Within DFT-r2SCAN, Cu2HgSiSeSTe2 (space group Cm) is found to have a formation energy of -0.26 eV per atom.

Within DFT-HSE06, a neutral Hg monovacancy (VHg) in beryllium mercury telluride (BeHg3Te4) (space group P-43m) (32-atom cell) is found to have a computed widest gap near the Fermi level of 0.885 eV and a computed gap between filled and empty levels of 0.000 eV.

A neutral Ge monovacancy (VGe) in a sheet of GeS (32-atom cell) was studied in HISS (remark: doubtful), where its electron affinity equals 6.32 eV.

The (100) surface of Ca2Hf3O8 (space group C2/m) (5.2 Å film) was studied in HSEsol, where its electron affinity equals 0.67 eV.

A neutral Si monovacancy (VSi) (site 1 of 3) in Ge3Si3N8 (space group Cc) (28-atom cell) was studied in DFT (LDA), where its net spin moment of the cell equals 4.002 μB and its largest spin moment on one atom equals 0.608 μB.

Neutral Pd on the Pt site (PdPt) in Mg-Pt-Pd compound MgPt2Pd8 (space group P-1) (33-atom cell, from the pure elements) was studied in MACE-MPA-0 (machine-learned potential), where its formation energy equals 0.03 eV.

Neutral Al on the Au site (AlAu) (site 3 of 3) in barium gold aluminum germanide (Ba2Au4AlGe3) (space group P-4m2) (30-atom cell) was studied in DFT-r2SCAN, where its density of states within about 0.4 eV of the Fermi level equals 0.420 states/eV per atom.

Within DFT-PBEsol, a neutral P monovacancy (VP) (site 2 of 2) in Al7P4As3 (space group P1) (28-atom cell) (remark: doubtful: the moment doesn't fit the electron count, so bands are partly filled on this k-mesh) is found to have a net spin moment of the cell of 0.833 μB and a largest spin moment on one atom of 0.048 μB.

Within r2SCAN+rVV10, the (110) surface of Fe4Pt5 (space group I4/mmm) (22.7 Å film) is found to have a work function of 4.86 eV.

Within DFT-r2SCAN, the (10-10) face of Y-Pd-In-Al compound Y3PdIn2Al3 (space group P-62m) (6.2 Å film) is found to have a density of states within about 0.2 eV of the Fermi level of 0.878 states/eV per atom.

Cr3Mn4 (space group I4/mmm) was studied in SevenNet-l3i5 (machine-learned potential), where its shear modulus (Hill average) equals 74.59 GPa, its Young's modulus (Hill average) equals 209.8 GPa, its elastic constant C11 equals 399.4 GPa, its elastic constant C12 equals 352.2 GPa, its elastic constant C13 equals 354.0 GPa and its elastic constant C33 equals 443.0 GPa.

Ba2BiSb3 (space group C2/m) was studied in DFT-PBEsol, where its bulk modulus equals 43 GPa.

A neutral H interstitial in SrNiSi2 (space group R3m) (32-atom cell, from the pure elements) was studied in DFT-PBEsol, where its formation energy equals -0.38 eV.

Within DFT-r2SCAN, the (100) surface of SrMn2C2 (space group I4/mmm) (7.1 Å film) is found to have a density of states within about 0.2 eV of the Fermi level of 0.523 states/eV per atom, a spin polarisation near the Fermi level of 29.92 % and a largest spin moment on one atom of 3.213 μB.

Within DFT-r2SCAN, the (001) face of strontium iridium gallium germanide (SrIr4Ga2Ge4) (space group I-42m) (13.4 Å film) is found to have a surface energy of 1.75 J/m².

The (11-20) face of niobium gold carbide (Nb2AuC) (space group R3m) (7.8 Å film) was studied in DFT-HSE06 (remark: doubtful: it includes the strain energy of another functional's geometry), where its surface energy equals 2.40 J/m².